{"formula": "tetragonal NbAu2", "sg": "I4/mmm, #139", "xc": "MACE-MPA-0 (machine-learned potential)", "K0 [GPa]": 162}
{"formula": "trigonal MgLaAuP2", "sg": "P3m1, #156", "xc": "PBEsol", "K0 [GPa]": 85}